Relaxed structures from a DFT study of S on O's site next to Sn on Hf's site in HfO2 (P21/c); at a 3-fold site of O

They can include metastable forms, forms that only their symmetry keeps from distorting, and reference structures, such as a clean host or a free molecule. Many lattices were held, and may come from another functional. Learned potentials proposed many of the starting structures, and made any amorphous part.

A supercell with the defect (31 Hf, 63 O, 1 S and 1 Sn atoms, charge +4), relaxed in r2SCAN:
96
Lattice="1.7293 0 -10.4475 9.3624 0 5.2101 -5.1136 -10.3633 0.0068" pbc="T T T"
S -0.748 -7.351 -9.619
Hf -2.577 -10.296 -8.82
O -0.934 -6.124 -8.701
O 4.404 -0.721 -8.744
O 1.015 -3.85 -7.943
O 1.246 -9.123 -7.833
O 1.645 -6.45 -7.654
O 1.559 -1.333 -7.73
O -1.656 -9.332 -7.192
O 3.359 -4.266 -7.031
Hf 5.044 -5.362 -6.776
Hf 5.092 -0.178 -6.768
Hf -0.005 -5.372 -6.698
Hf 2.187 -2.788 -6.287
Hf 7.282 -2.838 -6.32
Hf 2.276 -8.042 -6.17
O 3.872 -1.643 -6.059
O 3.99 -6.959 -6.03
O -1.226 -6.844 -6.018
O 0.635 -9.124 -5.322
O 0.625 -3.951 -5.329
O 5.653 -3.897 -5.339
O 5.944 -9.118 -5.241
O 1.126 -6.447 -5.125
O 6.234 -6.406 -5.14
O 6.219 -1.27 -5.144
O 1.111 -1.249 -5.122
O -2.181 -8.683 -4.471
O 8.009 -3.514 -4.449
O 2.906 -3.413 -4.407
O 2.954 -8.631 -4.319
Hf -0.473 -7.566 -4.169
Hf -0.419 -2.419 -4.161
Hf 9.706 -2.417 -4.172
Hf 4.616 -2.316 -4.153
Hf 4.689 -7.547 -4.093
Hf 1.745 -10.209 -3.709
Hf -3.387 -10.143 -3.705
Hf 1.798 -4.984 -3.709
Hf 6.685 -4.87 -3.718
O 3.523 -6.016 -3.447
O 8.608 -0.875 -3.435
O 3.456 -0.814 -3.425
O -1.705 -6.16 -3.307
O 0.197 -9.033 -2.776
O 5.293 -9.042 -2.686
O 0.189 -3.869 -2.726
O 5.236 -3.806 -2.708
O 0.683 -6.519 -2.576
O 5.793 -6.501 -2.515
O 0.726 -1.341 -2.499
O 5.781 -1.331 -2.523
O 7.623 -4.327 -1.883
O 2.469 -9.572 -1.761
O 2.469 -4.359 -1.772
O -2.643 -9.398 -1.747
Hf -0.83 -5.299 -1.594
Hf 4.211 -0.207 -1.561
Hf 4.213 -5.385 -1.508
Hf 9.314 -0.222 -1.517
Hf 1.369 -7.997 -1.275
Hf 6.417 -7.972 -1.084
Hf 1.361 -2.781 -1.101
Hf 6.452 -2.82 -1.101
O 3.077 -6.98 -0.869
O 8.176 -1.757 -0.815
O 3.085 -1.724 -0.838
O -2.253 -6.815 -0.65
O -0.179 -9.133 -0.218
O 4.819 -9.105 -0.09
O -0.238 -3.886 -0.115
O 4.87 -3.916 -0.105
O 0.362 -6.306 -0.041
O 5.334 -6.433 0.1
O 0.223 -1.291 0.121
O 5.405 -1.28 0.102
O 7.22 -3.504 0.78
O 2.065 -3.34 0.831
O 1.831 -8.478 0.946
Hf 3.738 -7.524 1.047
Hf 3.823 -2.359 1.063
Sn -0.163 -7.726 1.248
Hf 6.007 -4.964 1.51
Hf 0.923 -4.809 1.508
Hf 6.108 -0.007 1.591
O 2.58 -5.985 1.754
O 7.827 -0.889 1.811
O 4.353 -9.03 2.479
O 4.44 -3.851 2.497
O 4.851 -6.509 2.649
O 4.927 -1.358 2.704
O 6.754 -4.335 3.405
O 1.725 -9.568 3.526
Hf 8.518 -0.278 3.747
Hf 5.379 -7.974 3.949
O 7.291 -1.776 4.38

A supercell with the defect (31 Hf, 63 O, 1 S and 1 Sn atoms, charge +4), relaxed in HSE06:
96
Lattice="1.7293 0 -10.4475 9.3624 0 5.2101 -5.1136 -10.3633 0.0068" pbc="T T T"
S -0.741 -7.341 -9.627
Hf -2.581 -10.304 -8.811
O -0.942 -6.136 -8.699
O 4.388 -0.747 -8.717
O 1.028 -3.853 -7.95
O 1.255 -9.127 -7.842
O 1.635 -6.457 -7.659
O 1.552 -1.33 -7.719
O -1.652 -9.326 -7.201
O 3.371 -4.248 -7.05
Hf 5.04 -5.362 -6.776
Hf 5.087 -0.179 -6.765
Hf -0.005 -5.37 -6.699
Hf 2.195 -2.788 -6.284
Hf 7.286 -2.84 -6.32
Hf 2.283 -8.046 -6.17
O 3.978 -6.941 -6.012
O -1.233 -6.831 -6.006
O 3.864 -1.629 -6.038
O 0.648 -9.122 -5.329
O 0.635 -3.949 -5.338
O 5.665 -3.898 -5.343
O 5.962 -9.121 -5.244
O 1.118 -6.447 -5.123
O 6.226 -6.412 -5.132
O 1.101 -1.253 -5.113
O 6.209 -1.271 -5.136
O -2.171 -8.694 -4.485
O 8.018 -3.529 -4.467
O 2.919 -3.43 -4.425
O 2.97 -8.65 -4.339
Hf -0.475 -7.564 -4.17
Hf -0.422 -2.421 -4.162
Hf 9.7 -2.421 -4.171
Hf 4.614 -2.315 -4.151
Hf 4.688 -7.545 -4.092
Hf 1.75 -10.209 -3.707
Hf -3.381 -10.142 -3.705
Hf 1.804 -4.985 -3.711
Hf 6.691 -4.87 -3.72
O 3.512 -6.035 -3.43
O 8.597 -0.895 -3.413
O 3.448 -0.828 -3.408
O -1.707 -6.167 -3.297
O 0.21 -9.032 -2.784
O 5.301 -9.043 -2.689
O 0.2 -3.872 -2.733
O 5.248 -3.808 -2.715
O 0.679 -6.517 -2.573
O 5.782 -6.499 -2.508
O 0.718 -1.339 -2.49
O 5.772 -1.327 -2.516
O 7.635 -4.314 -1.899
O 2.481 -9.552 -1.776
O -2.636 -9.386 -1.762
O 2.482 -4.34 -1.792
Hf -0.826 -5.293 -1.6
Hf 4.209 -0.204 -1.561
Hf 4.21 -5.387 -1.508
Hf 9.309 -0.221 -1.514
Hf 1.369 -7.994 -1.275
Hf 6.423 -7.973 -1.084
Hf 1.37 -2.78 -1.101
Hf 6.457 -2.821 -1.1
O 3.067 -6.965 -0.851
O 3.078 -1.704 -0.818
O 8.162 -1.736 -0.792
O -2.264 -6.796 -0.641
O -0.18 -9.122 -0.23
O 4.828 -9.103 -0.093
O -0.224 -3.882 -0.123
O 4.883 -3.914 -0.112
O 0.353 -6.309 -0.036
O 5.324 -6.435 0.107
O 0.211 -1.294 0.132
O 5.399 -1.279 0.113
O 7.232 -3.522 0.759
O 2.082 -3.362 0.81
O 1.827 -8.485 0.936
Hf 3.734 -7.521 1.048
Hf 3.822 -2.359 1.063
Sn -0.161 -7.73 1.246
Hf 6.014 -4.964 1.509
Hf 0.929 -4.809 1.506
Hf 6.112 -0.011 1.6
O 2.571 -6 1.771
O 7.814 -0.914 1.836
O 4.365 -9.03 2.476
O 4.453 -3.854 2.492
O 4.841 -6.509 2.656
O 4.921 -1.355 2.711
O 6.77 -4.314 3.384
O 1.738 -9.555 3.511
Hf 8.516 -0.282 3.751
Hf 5.383 -7.976 3.946
O 7.279 -1.76 4.402

A supercell with the defect (31 Hf, 63 O, 1 S and 1 Sn atoms, charge +4), relaxed in PBEsol:
96
Lattice="1.7293 0 -10.4475 9.3624 0 5.2101 -5.1136 -10.3633 0.0068" pbc="T T T"
S -0.759 -7.349 -9.628
Hf -2.581 -10.297 -8.818
O -0.937 -6.12 -8.698
O 4.399 -0.728 -8.736
O 1.017 -3.848 -7.939
O 1.243 -9.123 -7.823
O 1.556 -1.336 -7.732
O 1.647 -6.444 -7.643
O -1.655 -9.334 -7.191
O 3.365 -4.263 -7.034
Hf 5.047 -5.367 -6.777
Hf 5.091 -0.185 -6.764
Hf -0.003 -5.376 -6.695
Hf 2.184 -2.794 -6.287
Hf 7.279 -2.842 -6.32
Hf 2.278 -8.047 -6.17
O 3.867 -1.644 -6.055
O 3.991 -6.958 -6.026
O -1.227 -6.846 -6.018
O 0.637 -9.126 -5.317
O 0.625 -3.953 -5.325
O 5.652 -3.899 -5.339
O 5.94 -9.123 -5.24
O 1.125 -6.447 -5.123
O 6.241 -6.41 -5.14
O 6.217 -1.27 -5.146
O 1.11 -1.248 -5.124
O -2.179 -8.682 -4.469
O 8.01 -3.514 -4.449
O 2.909 -3.416 -4.41
O 2.96 -8.635 -4.321
Hf -0.47 -7.562 -4.167
Hf -0.417 -2.413 -4.16
Hf 9.706 -2.413 -4.17
Hf 4.618 -2.312 -4.153
Hf 4.692 -7.545 -4.092
Hf 1.741 -10.203 -3.708
Hf -3.39 -10.138 -3.705
Hf 1.796 -4.981 -3.708
Hf 6.682 -4.868 -3.719
O 3.522 -6.018 -3.445
O 8.605 -0.874 -3.432
O 3.452 -0.816 -3.424
O -1.704 -6.153 -3.313
O 0.195 -9.033 -2.772
O 5.295 -9.041 -2.685
O 0.191 -3.867 -2.724
O 5.234 -3.804 -2.706
O 0.682 -6.521 -2.575
O 5.793 -6.501 -2.515
O 0.722 -1.343 -2.503
O 5.779 -1.331 -2.525
O 7.625 -4.328 -1.884
O 2.473 -9.569 -1.765
O -2.644 -9.401 -1.751
O 2.471 -4.359 -1.776
Hf -0.827 -5.3 -1.598
Hf 4.21 -0.214 -1.562
Hf 4.215 -5.391 -1.508
Hf 9.316 -0.226 -1.517
Hf 1.366 -8.002 -1.268
Hf 6.417 -7.977 -1.084
Hf 1.356 -2.787 -1.102
Hf 6.449 -2.825 -1.101
O 3.076 -6.979 -0.867
O 8.172 -1.755 -0.813
O 3.079 -1.723 -0.835
O -2.253 -6.815 -0.664
O -0.175 -9.145 -0.212
O 4.821 -9.104 -0.091
O -0.239 -3.885 -0.114
O 4.87 -3.917 -0.105
O 0.364 -6.3 -0.046
O 5.334 -6.432 0.098
O 0.223 -1.294 0.12
O 5.402 -1.282 0.099
O 7.222 -3.502 0.777
O 2.069 -3.345 0.827
O 1.833 -8.475 0.938
Hf 3.74 -7.519 1.047
Hf 3.824 -2.356 1.063
Sn -0.171 -7.72 1.251
Hf 6.005 -4.958 1.508
Hf 0.921 -4.806 1.509
Hf 6.102 0.001 1.587
O 2.576 -5.988 1.759
O 7.821 -0.89 1.813
O 4.348 -9.031 2.475
O 4.441 -3.85 2.498
O 4.851 -6.509 2.646
O 4.925 -1.356 2.703
O 6.755 -4.332 3.403
O 1.727 -9.563 3.517
Hf 8.517 -0.283 3.746
Hf 5.374 -7.981 3.947
O 7.286 -1.773 4.383

A supercell with the defect (31 Hf, 63 O, 1 S and 1 Sn atoms, charge +4), relaxed in RPBE:
96
Lattice="1.7293 0 -10.4475 9.3624 0 5.2101 -5.1136 -10.3633 0.0068" pbc="T T T"
S -0.768 -7.375 -9.608
Hf -2.563 -10.286 -8.835
O -0.919 -6.11 -8.715
O 0.996 -3.843 -7.934
O 1.232 -9.108 -7.817
O 1.576 -1.336 -7.746
O 1.66 -6.436 -7.644
O -1.657 -9.335 -7.183
O 3.336 -4.3 -6.996
Hf 5.048 -5.364 -6.777
Hf 5.095 -0.176 -6.772
Hf -0.007 -5.372 -6.694
Hf 2.178 -2.788 -6.289
Hf 7.276 -2.838 -6.319
Hf 2.274 -8.037 -6.167
O 4.022 -7.001 -6.066
O 3.884 -1.665 -6.096
O -1.217 -6.861 -6.032
O 0.619 -9.128 -5.312
O 0.609 -3.955 -5.316
O 5.633 -3.9 -5.334
O 5.926 -9.117 -5.235
O 6.231 -1.268 -5.155
O 1.137 -6.443 -5.127
O 6.253 -6.404 -5.146
O 1.123 -1.241 -5.135
O -2.197 -8.663 -4.446
O 7.991 -3.484 -4.417
O 2.878 -3.378 -4.375
O 2.924 -8.587 -4.278
Hf -0.471 -7.567 -4.166
Hf -0.419 -2.413 -4.161
Hf 9.71 -2.411 -4.174
Hf 4.615 -2.315 -4.156
Hf 4.69 -7.548 -4.093
Hf 1.739 -10.208 -3.71
Hf -3.395 -10.143 -3.705
Hf 1.793 -4.982 -3.706
Hf 6.677 -4.87 -3.715
O 3.55 -5.973 -3.487
O 3.471 -0.787 -3.453
O 8.632 -0.832 -3.478
O -1.7 -6.143 -3.326
O 0.176 -9.034 -2.761
O 5.287 -9.038 -2.684
O 0.169 -3.864 -2.717
O 5.217 -3.8 -2.7
O 0.689 -6.525 -2.58
O 5.805 -6.505 -2.52
O 0.734 -1.349 -2.513
O 5.792 -1.337 -2.534
O 7.602 -4.351 -1.857
O 2.444 -9.612 -1.728
O -2.662 -9.428 -1.717
O 2.44 -4.397 -1.735
Hf -0.837 -5.306 -1.59
Hf 4.207 -0.211 -1.56
Hf 4.213 -5.383 -1.508
Hf 9.319 -0.22 -1.524
Hf 1.367 -8.004 -1.27
Hf 6.413 -7.972 -1.083
Hf 1.35 -2.784 -1.102
Hf 6.448 -2.817 -1.103
O 3.101 -7.014 -0.905
O 3.101 -1.765 -0.875
O 8.204 -1.795 -0.858
O -2.232 -6.866 -0.661
O -0.184 -9.15 -0.195
O 4.808 -9.107 -0.088
O -0.256 -3.893 -0.104
O 4.853 -3.918 -0.097
O 0.378 -6.301 -0.05
O 5.346 -6.427 0.092
O 0.237 -1.286 0.106
O 5.414 -1.277 0.087
O 7.198 -3.468 0.815
O 2.032 -3.29 0.875
O 1.833 -8.462 0.965
Hf 3.741 -7.524 1.042
Hf 3.822 -2.356 1.06
Sn -0.179 -7.712 1.252
Hf 5.999 -4.961 1.511
Hf 0.919 -4.805 1.512
Hf 0.986 -10.359 1.585
O 2.711 -0.661 1.648
O 2.602 -5.952 1.719
O 7.852 -0.834 1.761
O 4.333 -9.029 2.48
O 4.422 -3.845 2.504
O 4.863 -6.511 2.638
O 4.934 -1.36 2.695
O 6.722 -4.377 3.444
O 1.697 -9.6 3.561
Hf 8.515 -0.275 3.74
Hf 5.371 -7.978 3.95
O 7.313 -1.813 4.338
